Computed values

Compound  Case  Method  Remark  Result
In-Ga-O in the amorphous phase (In:Ga at. ratio 1:1)  In atom (neighbours O at 2.11, 2.13, 2.13, 2.18, 2.31 and 2.35 Å; nearest metal Ga at 3.09 Å), sample 6, generated by quenching, no defect introduced  LAK ΔSCF on r2SCAN geometries  not checked against measurements; a learned potential made the glass  XPS chemical shift ΔE_b of the In 3d level relative to its mean in the defect-free film -0.31 eV
amorphous In-Ga-Zn oxide (In:Ga:Zn = 3:1:1)  In atom (neighbours O at 2.09, 2.26, 2.27, 2.29, 2.31 and 2.34 Å; nearest metal Ga at 3.08 Å; 3.84 Å from the defect) at an O vacancy (charge +2; the missing O was bonded to 2 In and 1 Ga; nearest metals Ga at 1.8 Å, In at 2.0 Å, In at 2.5 Å, In at 3.4 Å and Zn at 3.5 Å)  r2SCAN ΔSCF  not checked against measurements; a learned potential made the glass; includes a lasting rearrangement of the glass; without the cell's charged background, about 0.2 eV higher per unit of positive charge  XPS chemical shift ΔE_b of the In 3d level relative to its mean in the defect-free film 0.87 eV
a-In–Ga–Zn–O with cation ratio In:Ga:Zn = 1:1:2  In atom (neighbours O at 2.05, 2.11, 2.17, 2.25, 2.27 and 2.55 Å; nearest metal Zn at 3.14 Å; 2.74 Å from the defect) at interstitial H (charge +1; as a hydroxyl; nearest metals Zn at 2.4 Å, In at 2.6 Å, In at 2.7 Å, Zn at 2.9 Å and Zn at 3.0 Å)  r2SCAN ΔSCF  not checked against measurements; a learned potential made the glass; without the cell's charged background, about 0.2 eV higher per unit of positive charge  XPS chemical shift ΔE_b of the In 3d level relative to its mean in the defect-free film 0.42 eV
a-In–Ga–Zn–O with cation ratio In:Ga:Zn = 4:1:1  In atom (with a share of the trapped electrons; neighbours O at 2.05, 2.19, 2.28 and 2.47 Å; nearest metal In at 2.89 Å; 5.79 Å from the defect) at interstitial H (charge -1; as a hydroxyl; nearest metals In at 2.6 Å, In at 2.7 Å, In at 2.8 Å, Zn at 3.2 Å and In at 3.2 Å)  HSE06 ΔSCF on r2SCAN geometries  not checked against measurements; a learned potential made the glass; it may ionize in a larger cell; metals trap two of the electrons, and in HSE06 such forms are almost never as stable as charge +1; without the cell's charged background, about 0.2 eV higher per unit of positive charge  XPS chemical shift ΔE_b of the In 3d level relative to its mean in the defect-free film -0.77 eV
a-In–Ga–Zn–O with cation ratio In:Ga:Zn = 1:3:6  In atom (with a share of the trapped electrons; neighbours O at 2.18, 2.19, 2.22 and 2.41 Å; nearest metal Zn at 2.59 Å; 2.67 Å from the defect) at interstitial H (charge -1; as a hydroxyl; nearest metals Zn at 2.4 Å, Zn at 2.4 Å, Ga at 2.6 Å, In at 2.7 Å and Ga at 3.0 Å)  r2SCAN ΔSCF  not checked against measurements; a learned potential made the glass; metals trap two of the electrons, and in HSE06 such forms are almost never as stable as charge +1; includes a lasting rearrangement of the glass; without the cell's charged background, about 0.2 eV higher per unit of positive charge  XPS chemical shift ΔE_b of the In 3d level relative to its mean in the defect-free film -0.39 eV
amorphous SiO2 on amorphous InGaZnO4  In atom (bonded to 5 O at 1.98 to 2.42 Å; 4.8 Å from the defect's centre; 0.6 Å into the amorphous SiO2 from the interface) at an O vacancy with added S (charge +6; 2.8 Å into the amorphous InGaZnO4 from the interface) in a stack  HSE06 ΔSCF  atoms' shifts narrowly missed their lab check; one small model of the interface; includes a wider rearrangement of the stack; an unsure alignment; atoms move off their sites; the passivant doesn't stay bonded at the defect; includes this model's interface dipole  In 3d XPS peak shift toward higher binding energy from the average position inside the amorphous InGaZnO₄ before the defect is introduced 1.37 eV
a-In–Ga–Zn–O with cation ratio In:Ga:Zn = 2:1:1  metal with a share of the trapped electrons at an O vacancy holding one H (charge -1; with two electrons trapped on metals)  HSE06 ΔSCF on r2SCAN geometries  not checked against measurements; a learned potential made the glass; without the cell's charged background, about 0.2 eV higher per unit of positive charge; most sites may ionize in a larger cell; some sites aren't minima in HSE06; some sites include a lasting rearrangement of the glass; most sites are probably less stable than at charge +1  minimum In 3d core-level binding-energy shift over 33 In sites (relative to the In mean in the defect-free film) -0.94 eV; highest In 3d core-level shift among 33 In sites, relative to the mean In 3d binding energy of the defect-free film 0.02 eV; average In 3d binding energy shift of the 8 In atoms coordinated by 3 O, with respect to the In average in the defect-free film -0.56 eV; average In 3d binding energy shift of the 14 In atoms coordinated by 4 O, with respect to the In average in the defect-free film -0.51 eV; chemical shift of the In 3d binding energy with respect to its average in the defect-free film, averaged over the 3 In atoms bound to 4 O and 1 H -0.35 eV; average In 3d binding energy shift of the 5 In atoms coordinated by 5 O, with respect to the In average in the defect-free film -0.67 eV
In-Ga-O in the amorphous phase (In:Ga at. ratio 2:1)  In atom (neighbours O at 2.14, 2.17, 2.19, 2.23, 2.30 and 2.34 Å; nearest metal In at 3.10 Å; 2.68 Å from the defect) at interstitial H (charge +1; as a hydroxyl; nearest metals In at 2.4 Å, In at 2.4 Å, In at 2.7 Å, Ga at 2.7 Å and Ga at 2.9 Å)  LAK ΔSCF on r2SCAN geometries  not checked against measurements; a learned potential made the glass; without the cell's charged background, about 0.2 eV higher per unit of positive charge  XPS chemical shift ΔE_b of the In 3d level relative to its mean in the defect-free film 0.27 eV
In-Ga-O in the amorphous phase (In:Ga at. ratio 1:2)  In atom (neighbours O at 2.10, 2.10, 2.14 and 2.16 Å; H at 1.86 Å; nearest metal In at 3.10 Å; 1.86 Å from the defect) at interstitial H (charge -1; as H on metal; nearest metals In at 1.9 Å, In at 2.0 Å, Ga at 3.2 Å, Ga at 3.2 Å and In at 3.5 Å)  HSE06 ΔSCF on r2SCAN geometries  not checked against measurements; a learned potential made the glass; usually not the lowest form at this charge; includes a lasting rearrangement of the glass; without the cell's charged background, about 0.2 eV higher per unit of positive charge  XPS chemical shift ΔE_b of the In 3d level relative to its mean in the defect-free film 0.26 eV
a-In–Ga–Zn–O with cation ratio In:Ga:Zn = 10:1:1  In atom (neighbours O at 2.05, 2.07, 2.09, 2.18 and 2.42 Å; nearest metal In at 3.17 Å; 3.77 Å from the defect) at interstitial H (charge +1; as a hydroxyl; nearest metals In at 2.8 Å, Zn at 2.8 Å, In at 2.9 Å, Ga at 3.4 Å and In at 3.7 Å)  LAK ΔSCF on r2SCAN geometries  not checked against measurements; a learned potential made the glass; includes a lasting rearrangement of the glass; without the cell's charged background, about 0.2 eV higher per unit of positive charge  XPS chemical shift ΔE_b of the In 3d level relative to its mean in the defect-free film -0.08 eV
In-Ga-O in the amorphous phase (In:Ga at. ratio 1:5)  In atom (with a share of the trapped electrons; neighbours O at 2.15, 2.16, 2.19 and 2.27 Å; nearest metal Ga at 2.65 Å; 1.77 Å from the defect) at an O vacancy holding one H (charge -1; as H on metal; the missing O was bonded to 1 In and 2 Ga; nearest metals Ga at 1.7 Å, In at 1.8 Å, Ga at 2.2 Å, Ga at 3.2 Å and Ga at 3.3 Å)  LAK ΔSCF on r2SCAN geometries  not checked against measurements; a learned potential made the glass; metals trap two of the electrons, and in HSE06 such forms are almost never as stable as charge +1; without the cell's charged background, about 0.2 eV higher per unit of positive charge  XPS chemical shift ΔE_b of the In 3d level relative to its mean in the defect-free film -0.36 eV
a-In–Ga–Zn–O with cation ratio In:Ga:Zn = 2:1:2  In atom (neighbours O at 2.18, 2.18, 2.19 and 2.22 Å; H at 1.89 and 2.10 Å; nearest metal Zn at 3.00 Å; 1.89 Å from the defect) at an O vacancy holding two H (charge 0; as two H on metals; the missing O was bonded to 3 In and 1 Zn; nearest metals In at 2.0 Å, Zn at 2.1 Å, In at 2.2 Å, In at 2.3 Å and Zn at 3.6 Å)  HSE06 ΔSCF on r2SCAN geometries  not checked against measurements; a learned potential made the glass  XPS chemical shift ΔE_b of the In 3d level relative to its mean in the defect-free film 0.14 eV